Calculated properties

Task: estimate the rev-vdW-DF2 result for the reaction AlH2(N(CH3)3)* → AlH2* + N(CH3)3* on Cu(111).
Answer: stretched Al-N bond length in the TS geometry (bond breaking) 3.48 Å, TS imaginary mode frequency with a frozen slab (absolute value) 57 cm⁻¹, Q_ads^TS (Bader, net) 0.62 e and ZPE correction to E_a,fwd -0.07 eV

Task: estimate the PBEsol + Boltzmann transport with a constant mean free path result for Y3Rh2Si3 (space group Cmcm) (r2SCAN structure, axes a < b < c) (remark: not checked against measurements).
Answer: transverse orbital magnetoresistance Δρ/ρ at Bλ = 100 T nm (averaged over three axes) 2.0 %, transverse orbital magnetoresistance Δρ/ρ at Bλ = 1000 T nm (averaged over three axes) 47 %, orbital magnetoresistance with field parallel to current (average of three axes, B times mean free path = 100 T nm) 0.79 % and orbital magnetoresistance with field parallel to current (average of three axes, B times mean free path = 1000 T nm) 11 %

Q: What does HSE06 give for an N vacancy close to the interface between SiO₂ and the underlying Si₃N₄ (distance to interface 1 = 5.8 Å, in a-Si₃N₄, Si coordination number 3) (remark: one site in one model)?
A: The net spin magnetic moment in charge state -3 is 0.00 Bohr magnetons and the shortest Si-Si distance across the vacancy in charge state -3 is 2.37 Å.

Q: What does HSE06 give for Ca/Si co-substituted wurtzite AlN with cation-site fractions of 8.33% Ca and 8.33% Si (relaxed lattice parameters and positions (zero stress), one Al₄₀Ca₄Si₄N₄₈ SQS, no configurational averaging) (remark: the same calculation in r2SCAN+rVV10 missed its lab check)?
A: The thickness-extensional coupling factor squared, k_t² is 7.3 %.

Q: What does rev-vdW-DF2//r²SCAN+rVV10 give for the reaction Ru(tmm)(CO)3 → Ru(tmm)(CO)2* + CO* (Ru(tmm)(CO)3 = tricarbonyl(trimethylenemethane)ruthenium) at a full inhibitor layer of isopropanol (bound by iPrOH → C3H7O* + ½ H2; 3.8 per nm²), less one molecule per cell, on clean Ru(0001) (surface cell area 1.57 nm²) (remark: not checked against measurements; an unconfirmed saddle; the inhibitors move aside, over an unknown barrier)?
A: The transition-state energy relative to the separated reactants is -2.33 eV, the reaction barrier from the adsorbed state is 0.21 eV and the shift of the transition-state energy by the inhibitor, inhibited less uninhibited surface, each at its best site is 1.01 eV.

Task: estimate the rev-vdW-DF2 result for Al(CH₃)₂F* → Al(CH₃)F* + CH₃* on Al/Rh-terminated RhAl(110).
Answer: stretched Al-C bond length in the TS geometry (bond breaking) 3.07 Å, TS imaginary mode frequency with a frozen slab (absolute value) 26 cm⁻¹, Q_ads^TS (Bader, net) 0.07 e and ZPE correction to E_a,fwd -0.04 eV

Q: What does r²SCAN ΔSCF on HSE06 geometries give for a C atom (bonded to 3 Si at 1.79 to 1.81 Å; 0.0 Å from the defect's centre; 0.8 Å into the 4H-SiC from the interface) at a C dangling bond (backed by three Si) (charge -1; 0.8 Å into the 4H-SiC from the interface) in a stack of SiO₂ on a 4H-SiC(112̄0) substrate (remark: atoms' shifts narrowly missed their lab check; one small model of the interface)?
A: The C 1s core-level shift (CLS) referenced to the average binding energy inside the 4H-SiC with the defect absent is -2.00 eV.

Task: estimate the r²SCAN+rVV10 result for ZrO₂ (polar orthorhombic, No. 29) doped with Y and V on 3.12% and 3.12% of the cation sites respectively (fully relaxed, one Zr₃₀YVO₆₄ special quasirandom structure (SQS), single-domain, x_1 along the long axis and x_3 along P, with P referenced to fluorite) (remark: not checked against measurements).
Answer: elastic stiffness constant C44 81 GPa, elastic stiffness constant C55 76 GPa and elastic stiffness constant C66 111 GPa

Q: What does LAK on r²SCAN geometries give for an O atom (bonded to 3 Ga; 2.83 Å from the defect) at an O vacancy (charge 0; the missing O was bonded to 1 In, 1 Ga and 1 Zn; nearest metals Zn at 2.2 Å, In at 2.2 Å, Ga at 2.6 Å, Zn at 3.2 Å and Zn at 3.3 Å) in low-density non-crystalline InGaZnO₄ (mass density 5.53 g/cm³) (remark: such values missed their lab check; a learned potential made the glass; it may ionize in a larger cell; the sign means little, as η is near 1)?
A: The ¹⁷O NMR quadrupolar coupling parameter C_Q is -3.35 MHz.

Task: estimate the LAK + Landauer transport result for Si substituting for Mo at the asymmetric 60° grain boundary (-9 3 4)/(-5 -1 20) in C11b MoSi2 (lowest arrangement found, 1.66 antisite atoms per nm²) (remark: the same calculation in r2SCAN missed its lab check on pure metals' clean boundaries; sensitive to the cell, as the crystal has few channels; may not be converged).
Answer: areal resistance 128 fΩ m², mean electron reflection probability for incidence from the (9̄ 3 4) grain 93.1 %, mean electron reflection probability for incidence from the (5̄ 1̄ 20) grain 94.0 % and specific Landauer conductance (per unit area) 0.007281 ×10¹⁵ S/m²

Task: estimate the r²SCAN + one-dimensional multiphonon theory with HSE06 coupling result for an interstitial carbon atom (Cᵢ) in m-hafnium(IV) oxide (total magnetic moment 1 μB for q = +3 and 0 μB for q = +2, metastable configuration at q = +2) (remark: one charge is never the lowest (negative U); the host also self-traps holes; the repulsion is overstated; depends on where the coupling is taken; such values missed their lab check badly, and real capture can be far faster).
Answer: hole trapping cross-section at 300 K, direct multiphonon mechanism, trap charge +2 before capture 1e-19 cm²

Task: estimate the r2SCAN result for an additional H atom in a-Ta₃₆Si₁₄N₅₀ (in one cell, at the most stable site, with nearby atoms Ta 1.83, Ta 1.90, N 2.24 Å away) (remark: a learned potential made the glass).
Answer: H Bader charge -0.46 e, approximate partial volume of H 1.0 Å3 and displacement of the most displaced host atom (N) 0.11 Å

Task: estimate the r²SCAN+rVV10 result for Ag_2 cluster on an h-BN monolayer (no reaction with the surface) (remark: this method missed its lab check).
Answer: energy of the heaped or upright form less the flat-lying form -0.13 eV

Q: What does HSE06 on r²SCAN geometries give for an O atom (neighbours Zn at 1.82 Å (which has 3 O), Zn at 1.96 Å (4 O), Zn at 1.99 Å (5 O); 2.85 Å from the defect) with the most spin in its sphere at an O vacancy (charge +1; the missing O was bonded to 1 In and 4 Zn; nearest metals Zn at 2.0 Å, Zn at 2.0 Å, Zn at 2.0 Å, In at 2.5 Å and Zn at 2.7 Å) in amorphous In-Zn oxide (In:Zn = 1:5) (remark: not checked against measurements; a learned potential made the glass; it may ionize in a larger cell; this form is never the stable one in HSE06)?
A: The ¹⁷O isotropic hyperfine coupling constant is -45.7 MHz, the ¹⁷O hyperfine principal value (smallest in magnitude) is -28.3 MHz, the ¹⁷O hyperfine coupling A_yy (intermediate-magnitude principal value) is -28.7 MHz and the largest-magnitude principal component of the oxygen-17 hyperfine interaction is -80.0 MHz.

Q: What does optB88-vdW//r²SCAN+rVV10 give for (cyclopentadienyl)indium adsorbed on bare Mo(110) (1.12 nm² cell) (remark: not checked against measurements; the adsorbed molecule has a nearly broken bond)?
A: The adsorption energy for molecular (undissociated) adsorption, negative if favorable is -2.24 eV.

Task: estimate the optB88-vdW//rev-vdW-DF2 result for the dissociation of adsorbed CH₂CHC into adsorbed CHCHC and H on the Co/Si-terminated CoSi(100) surface (remark: the same calculation in rev-vdW-DF2 missed its lab check; the saddle is mainly another motion than the bond's breaking).
Answer: intrinsic activation energy of the surface step, from the adsorbed reactant 0.91 eV

Task: estimate the scalar-relativistic r²SCAN result for a two-atom system of uncharged Si and Au in free space (lowest-energy electronic solution found).
Answer: energy of the HOMO with the atoms 0.6 Å apart -7.00 eV, energy of the HOMO with the atoms 0.7 Å apart -6.48 eV, energy of the HOMO with the atoms 0.8 Å apart -5.84 eV, energy of the HOMO with the atoms 0.9 Å apart -5.68 eV, energy of the HOMO with the atoms 1 Å apart -5.64 eV and energy of the HOMO with the atoms 1.1 Å apart -5.22 eV

Task: estimate the r2SCAN result for a Ga atom (bonded to 5 O and 1 H; to 4 O without the defect; 1.84 Å from the defect) at an O vacancy holding one H (charge +1; as H on metal; the missing O was bonded to 3 Ga; nearest metals Ga at 1.8 Å, Ga at 2.0 Å, Ga at 2.0 Å, Zn at 3.2 Å and Ga at 3.4 Å) in amorphous Ga-Zn oxide (Ga:Zn = 5:1) (remark: such values missed their lab check; a learned potential made the glass; includes a lasting rearrangement of the glass).
Answer: ⁷¹Ga NMR quadrupolar coupling parameter C_Q -20.5 MHz and electric-field-gradient (EFG) asymmetry η 0.74

Q: What does HSE06 on r²SCAN geometries give for an O atom (bonded to 3 In; 3.16 Å from the defect) at an O vacancy (charge 0; the missing O was bonded to 3 In; nearest metals In at 1.9 Å, In at 2.5 Å, In at 2.5 Å, In at 3.1 Å and In at 3.3 Å) in amorphous oxide of In and Zn in the atomic ratio 5:1 (remark: such values missed their lab check; a learned potential made the glass; it may ionize in a larger cell)?
A: The ¹⁷O NMR quadrupolar coupling parameter C_Q is 4.24 MHz.

Q: What does scalar-relativistic r²SCAN give for a two-atom system of uncharged Na and V in free space (lowest-energy electronic solution found)?
A: The energy of the HOMO with the atoms 1 Å apart is -3.60 eV, the energy of the HOMO with the atoms 1.1 Å apart is -3.42 eV, the energy of the HOMO with the atoms 1.2 Å apart is -3.46 eV, the energy of the HOMO with the atoms 1.3 Å apart is -3.34 eV, the energy of the HOMO with the atoms 1.4 Å apart is -3.33 eV and the energy of the HOMO with the atoms 1.5 Å apart is -3.36 eV.

Task: estimate the ωB97X-D3(BJ) result for the gas-phase formation of SiH₃Cl and HN(CH₃)₂ from SiH₃N(CH₃)₂ and HCl by protonolysis.
Answer: new Si–Cl bond length in the first product 2.05 Å, BO_Mayer(Si–Cl) of the new bond in product 1 1.13, Si Hirshfeld charge (first product) 0.34 e, H-N distance (new bond, second product) 1.01 Å and Mayer bond order of the new H-N bond in the second product 0.98

Task: estimate the B3LYP-D4/C-PCM with no outer waters result for [TiO(C₂H₄NO₂)(OH)₃(H₂O)]²⁻ in aqueous solution (distorted octahedral, singlet, ligand bound by 1 amine N; ligand, in any protonation state: glycinate).
Answer: highest harmonic vibrational frequency 3825 cm⁻¹

Q: What does LC-ωPBE-D3(BJ)/SMD//B3LYP-D4 give for the wet-etch step in which aqueous HCl breaks the Ge-O bond of Ge(GeH₃)₃-OH (a cluster representing germanium) (3 more waters included explicitly, 1 mol dm⁻³ etchant with its components already associated, proceeds directly with no adduct) (remark: this method missed its lab check)?
A: The ΔG of the reactant complex vs. separated reactants (25 °C) is 3.8 kJ/mol, the ΔG‡ relative to separated reactants (Ge–Cl forming, Ge–O breaking, 2 H transfers, 25 °C) is 24.2 kJ/mol and the Gibbs free energy of the product complex relative to the separated reactants at 25 °C is -13.8 kJ/mol.

Task: estimate the PBE0-D3(BJ)//ωB97X-D3(BJ) result for the gas-phase dissociative electron attachment e⁻ + MoO2Cl(OEt) → MoO2(OEt) + Cl⁻ (remark: not checked against measurements).
Answer: thermochemical reaction threshold ΔE(0 K) 0.76 eV

Q: What does r²SCAN+rVV10 give for initially clean NiSi(010) (Pnma setting, b the shortest axis) after adsorption of 14.2 Cl/nm² (1.13 nm² supercell) (remark: a rebuilt layer, which a real surface needn't reach; the starting surface has a lower form)?
A: The n_bb,broken per simulation cell is 20.

Task: estimate the RPBE//rev-vdW-DF2 result for the reaction Ti(CH3CH(CH2)CH3)F3* → Ti(CH3C(CH2)CH3)F3* + H* on Al-terminated γ-TiAl(110) (remark: the barrier may be too low, as DFT didn't follow the whole path).
Answer: intrinsic activation energy of the surface step, from the adsorbed reactant 0.60 eV

Task: estimate the LDA result for monoclinic P21/c ZrO₂ co-doped with La (6.25%) and Nb (6.25%) on the cation sublattice (on a (001) polar-phase template at +2% epitaxial strain, in its own energetically favored orientation, one Zr₂₈La₂Nb₂O₆₄ quasirandom configuration) (remark: not checked against measurements).
Answer: mean static dielectric constant at fixed strain 21.3, out-of-plane static dielectric constant at constant strain, long and twofold axes lying in the film plane 24.5, mean optical dielectric constant 5.36, lowest principal static κ at fixed strain 17.5, middle principal static relative permittivity at fixed strain 21.5 and maximum principal static dielectric constant, strain-clamped 24.8

Task: estimate the HSE06 on r²SCAN geometries result for a Zn atom (bonded to 5 O at 1.99 to 2.25 Å) in a-In–Ga–Zn–O with cation ratio In:Ga:Zn = 5:1:6 (melt-quench model no. 4, without defects) (remark: such values missed their lab check; a learned potential made the glass).
Answer: ⁶⁷Zn C_Q -15.8 MHz

Q: What does LAK on r²SCAN geometries give for an O atom (bonded to 1 In, 1 Ga and 2 Zn at 1.88 to 2.28 Å) in amorphous In-Ga-Zn oxide (In:Ga:Zn = 1:3:2) (defect-free, quenched sample 5) (remark: such values missed their lab check; a learned potential made the glass)?
A: The ¹⁷O NMR quadrupolar coupling parameter C_Q is -1.55 MHz.

Q: What does LAK give for cubic Pt₃Ga₇ (space group Im3̄m) (relaxed using the r2SCAN functional)?
A: The average carrier speed at the Fermi level is 8.82 ×10⁵ m/s.

Q: What does r²SCAN+rVV10 give for Pca2_1 Hf₀.₅Zr₀.₅O₂:(Al,Ce) with 6.25% Al and 3.12% Ce on the cation sublattice and 1.56% charge-compensating V_O on the O sublattice (relaxed lattice parameters and positions (zero stress), one Zr₁₅Hf₁₄Al₂CeO₆₃ SQS, no configurational averaging) (remark: not checked against measurements)?
A: The a is 5.248 Å, the b-axis lattice parameter is 5.033 Å and the c-axis length is 5.050 Å.

Q: What does r²SCAN ΔSCF give for an O atom (of a hydroxyl; neighbours Zn at 1.96 Å (which has 4 O), In at 2.20 Å (4 O), In at 2.23 Å (6 O); H at 0.992 Å; 0.99 Å from the defect) at interstitial H (charge -1; as a hydroxyl; nearest metals Zn at 2.5 Å, Ga at 2.6 Å, In at 2.8 Å, In at 2.9 Å and In at 3.0 Å) in a-In–Ga–Zn–O with cation ratio In:Ga:Zn = 2:3:1 (remark: a learned potential made the glass; metals trap two of the electrons, and in HSE06 such forms are almost never as stable as charge +1; includes a lasting rearrangement of the glass; without the cell's charged background, about 0.2 eV higher per unit of positive charge)?
A: The core-electron binding energy shift ΔCEBE of O 1s from the O mean in the defect-free film is 0.36 eV.